DFT results

rhombohedral nickel gallate in R3m, rhombohedral; r2SCAN+U; rate of change of the band gap with pressure: 18.8 meV/GPa; computed ∂E_g/∂(ln V): -3.77 eV; computed direct-gap volume deformation potential a_V: -4.08 eV; d ln M/d ln V: 0.06; incompressibility K: 201 GPa
orthorhombic ZnLiP3O9 in P212121, orthorhombic; r2SCAN; rate of change of the band gap with pressure: 50.2 meV/GPa; computed ∂E_g/∂(ln V): -4.31 eV; computed direct-gap volume deformation potential a_V: -4.38 eV; incompressibility K: 85.9 GPa
triclinic Al3Ba2O6F in P-1, triclinic; r2SCAN; rate of change of the band gap with pressure: 72.3 meV/GPa; computed ∂E_g/∂(ln V): -5.89 eV; computed direct-gap volume deformation potential a_V: -6.22 eV; incompressibility K: 81.4 GPa
monoclinic AuLaS2 in P21/m, monoclinic; r2SCAN+rVV10; rate of change of the band gap with pressure: -105 meV/GPa; computed ∂E_g/∂(ln V): 3.14 eV; computed direct-gap volume deformation potential a_V: 1.36 eV; incompressibility K: 30.0 GPa
trigonal Sr3TeSe2 in P-3m1, trigonal; r2SCAN+rVV10; rate of change of the band gap with pressure: -60.4 meV/GPa; computed ∂E_g/∂(ln V): 2.59 eV; computed direct-gap volume deformation potential a_V: 1.91 eV; incompressibility K: 42.9 GPa
monoclinic AgSiTeO6 in C2/c, monoclinic; r2SCAN; rate of change of the band gap with pressure: 4.1 meV/GPa; computed ∂E_g/∂(ln V): -0.46 eV; computed direct-gap volume deformation potential a_V: -0.32 eV; d ln M/d ln V: -0.06; incompressibility K: 112 GPa
Ag2MnSnTe4 in I-42m; r2SCAN+rVV10; rate of change of the band gap with pressure: 20.8 meV/GPa; computed ∂E_g/∂(ln V): -0.91 eV; computed direct-gap volume deformation potential a_V: -0.91 eV; d ln M/d ln V: 0.13; incompressibility K: 43.9 GPa
monoclinic CrO5As in P21/c, monoclinic; r2SCAN+U+rVV10; rate of change of the band gap with pressure: 5.3 meV/GPa; computed ∂E_g/∂(ln V): -0.35 eV; computed direct-gap volume deformation potential a_V: -0.01 eV; d ln M/d ln V: -0.03; incompressibility K: 66.0 GPa
orthorhombic copper antimony ditelluride in Pnma, orthorhombic; r2SCAN+rVV10; rate of change of the band gap with pressure: -40.2 meV/GPa; computed ∂E_g/∂(ln V): 1.65 eV; computed direct-gap volume deformation potential a_V: -1.36 eV; incompressibility K: 41.0 GPa
triclinic MoNb2O8 in P1, triclinic; r2SCAN; rate of change of the band gap with pressure: -16.5 meV/GPa; computed ∂E_g/∂(ln V): 2.22 eV; incompressibility K: 135 GPa
C7H5LaO7S in P-1; r2SCAN+rVV10; rate of change of the band gap with pressure: -16.7 meV/GPa; computed ∂E_g/∂(ln V): 0.58 eV; computed direct-gap volume deformation potential a_V: 0.48 eV; incompressibility K: 34.5 GPa
NiMn2Ti3(PO4)6 in R3; r2SCAN+U; rate of change of the band gap with pressure: -25.7 meV/GPa; computed ∂E_g/∂(ln V): 3.36 eV; computed direct-gap volume deformation potential a_V: 3.38 eV; d ln M/d ln V: 0.00; incompressibility K: 131 GPa
tetragonal MnZn2PN4 in I-42m, tetragonal; r2SCAN; rate of change of the band gap with pressure: 11.2 meV/GPa; computed ∂E_g/∂(ln V): -2.11 eV; computed direct-gap volume deformation potential a_V: -1.68 eV; d ln M/d ln V: 0.42; incompressibility K: 188 GPa
LiAgHgI4 in I-4; r2SCAN+rVV10; rate of change of the band gap with pressure: 1.1 meV/GPa; computed ∂E_g/∂(ln V): -0.02 eV; computed direct-gap volume deformation potential a_V: -0.02 eV; incompressibility K: 16.9 GPa
monoclinic C10H5BrCl2N2 in P21, monoclinic; r2SCAN+rVV10; rate of change of the band gap with pressure: -143 meV/GPa; computed ∂E_g/∂(ln V): 1.77 eV; computed direct-gap volume deformation potential a_V: 1.75 eV; incompressibility K: 12.4 GPa
tetragonal NbMnBa2O6 in I4/mmm, tetragonal; r2SCAN+U; rate of change of the band gap with pressure: -27.8 meV/GPa; computed ∂E_g/∂(ln V): 3.84 eV; computed direct-gap volume deformation potential a_V: 3.15 eV; d ln M/d ln V: 0.21; incompressibility K: 138 GPa
YZr2F11 in Ibam; r2SCAN; rate of change of the band gap with pressure: 36.0 meV/GPa; computed ∂E_g/∂(ln V): -3.40 eV; incompressibility K: 94.3 GPa
tetragonal copper thiophosphate in I-42m, tetragonal; r2SCAN; rate of change of the band gap with pressure: 22.6 meV/GPa; computed ∂E_g/∂(ln V): -2.00 eV; computed direct-gap volume deformation potential a_V: -2.62 eV; incompressibility K: 88.7 GPa
monoclinic SnCa4Se5 in C2/m, monoclinic; r2SCAN+rVV10; rate of change of the band gap with pressure: -78.7 meV/GPa; computed ∂E_g/∂(ln V): 4.25 eV; computed direct-gap volume deformation potential a_V: 4.11 eV; incompressibility K: 54.0 GPa
Ag2ZnI4 in Pmn21; r2SCAN+rVV10; rate of change of the band gap with pressure: -22.5 meV/GPa; computed ∂E_g/∂(ln V): 0.41 eV; computed direct-gap volume deformation potential a_V: 0.41 eV; incompressibility K: 18.2 GPa
rhombohedral lutetium sulfide in R-3c, rhombohedral; r2SCAN; rate of change of the band gap with pressure: -26.5 meV/GPa; computed ∂E_g/∂(ln V): 2.17 eV; computed direct-gap volume deformation potential a_V: 1.84 eV; incompressibility K: 81.8 GPa
tetragonal Bi2Ca4Te in I-42d, tetragonal; r2SCAN+rVV10; rate of change of the band gap with pressure: -31.1 meV/GPa; computed ∂E_g/∂(ln V): 1.23 eV; incompressibility K: 39.4 GPa
trigonal NiSrTeO6 in P312, trigonal; r2SCAN+U; rate of change of the band gap with pressure: 13.3 meV/GPa; computed ∂E_g/∂(ln V): -1.41 eV; computed direct-gap volume deformation potential a_V: -1.52 eV; incompressibility K: 105 GPa
orthorhombic AlSr2SbS5 in Cmc21, orthorhombic; r2SCAN; rate of change of the band gap with pressure: -23.0 meV/GPa; computed ∂E_g/∂(ln V): 1.10 eV; computed direct-gap volume deformation potential a_V: 0.79 eV; incompressibility K: 47.7 GPa